Simulation summary

DFT-LDA predicts that tetragonal CoVAl in I4mm, #107 (remark: doubtful: it includes the strain energy of another functional's geometry) has an E_f of -0.34 eV atom⁻¹. DFT (PBEsol) gives monoclinic BaMnAs2O8 in C2/m, #12 an E_f of -1.79 eV atom⁻¹. BEEF-vdW gives tetragonal Ni12MgSi3 in P4/mmm, #123 an E_f of -0.35 eV atom⁻¹. DFT (PBEsol) gives triclinic Cu4ZnSn in P-1, #2 (remark: doubtful: it relaxed to a cell whose proportions differ from the given one's by over 8%) an E_f of -0.01 eV atom⁻¹. r2SCAN meta-GGA gives tetragonal CaAgZnSi2 in I-4m2, #119 an E_f of -0.34 eV atom⁻¹. DFT-LDA predicts that rhombohedral Na5CuAs2 in R-3m, #166 (remark: doubtful: it includes the strain energy of another functional's geometry) has an E_f of -0.36 eV atom⁻¹. TM predicts that orthorhombic Mn3AlB4 in Pmmm, #47 (remark: doubtful: it includes the strain energy of another functional's geometry) has an E_f of -0.47 eV atom⁻¹. r2SCAN meta-GGA predicts that tetragonal La2CrAlO6 in P4/mmm, #123 (remark: not the ground state) has an E_f of -3.37 eV atom⁻¹. WC predicts that tetragonal TiNbMo6 in P4/mmm, #123 (remark: doubtful: it includes the strain energy of another functional's geometry) has an E_f of -0.11 eV atom⁻¹. DFT-LDA gives monoclinic AsPTe3 in C2/m, #12 an E_f of 0.06 eV atom⁻¹. BEEF-vdW gives rhombohedral Pt5Cu2Ni in R-3m, #166 (remark: doubtful: it includes the strain energy of another functional's geometry) an E_f of 0.03 eV atom⁻¹. r2SCAN meta-GGA gives tetragonal Zr3MoCo2Cu2 in P4mm, #99 an E_f of 0.06 eV atom⁻¹. HSE06 hybrid DFT gives monoclinic MgBeZn4S6 in Cm, #8 an E_f of -1.06 eV atom⁻¹. vdW-DF-cx gives orthorhombic TaWRhNi5 in Amm2, #38 (remark: doubtful: it includes the strain energy of another functional's geometry) an E_f of -0.25 eV atom⁻¹. r2SCAN meta-GGA predicts that orthorhombic TiWCu2Rh2 in Imm2, #44 has an E_f of -0.01 eV atom⁻¹. DFT-LDA gives RbAuF4 in P4/mmm an E_f of -1.79 eV atom⁻¹. TM gives tetragonal Cu3GeO4 in I-42m, #121 (remark: doubtful: it includes the strain energy of another functional's geometry) an E_f of -0.81 eV atom⁻¹. RPA@PBEsol predicts that L12 NbRu3 (remark: doubtful: it includes the strain energy of another functional's geometry) has an E_f of -0.13 eV atom⁻¹. PET-OMat-S (machine-learned potential) predicts that Bi3Se2S2 in C2/m has an E_f of -0.27 eV atom⁻¹. r²SCAN+rVV10 gives monoclinic SnSTe in P2/m, #10 an E_f of -0.33 eV atom⁻¹. When Mg2SiO4 (Imma) is measured, the formation enthalpy is -2139 kJ/mol (wadsleyite, 298 K). WC gives wadsleyite (Mg2SiO4) in Imma (remark: doubtful: it includes the strain energy of another functional's geometry) an E_f of -2.85 eV atom⁻¹. AM05 predicts that rhombohedral PbAt2 in R-3m, #166 (remark: doubtful: it includes the strain energy of another functional's geometry) has an E_f of -0.72 eV atom⁻¹. DFT (PBEsol) gives Mg2Pt4AlGa3 in C2/c an E_f of -0.72 eV atom⁻¹. SCAN predicts that InGa5PSb5 in P3m1 (remark: doubtful: it includes the strain energy of another functional's geometry) has an E_f of -0.14 eV atom⁻¹. PET-OMat-S+D3(BJ) (machine-learned potential) predicts that rhombohedral TiSn2S3Se3 in R3, #146 has an E_f of -0.66 eV atom⁻¹. PET-OMat-S (machine-learned potential) predicts that MoCo3Pt4 in I4/mmm has an E_f of -0.14 eV atom⁻¹. r2SCAN meta-GGA predicts that trigonal Nb3Co3Cu4 in P3m1, #156 (remark: doubtful: it includes the strain energy of another functional's geometry) has an E_f of 0.27 eV atom⁻¹. PET-MAD-S 1.6 (machine-learned potential) gives rhombohedral ordered Sn1.5Ge0.5C5 in R3m, #160 an E_f of 1.29 eV atom⁻¹. DFT-LDA predicts that C4Cl4S3 in P-1 (remark: doubtful: it includes the strain energy of another functional's geometry) has an E_f of 0.00 eV atom⁻¹. DFT (PBEsol) predicts that trigonal Mg6Rh2Pt in P-3m1, #164 has an E_f of -0.42 eV atom⁻¹. r²SCAN+SOC gives tetragonal HfRu5Si4 in P4/mmm, #123 (remark: doubtful: it includes the strain energy of another functional's geometry) an E_f of -0.65 eV atom⁻¹. TM predicts that orthorhombic ZrNb6C2N5 in Imm2, #44 has an E_f of -1.09 eV atom⁻¹.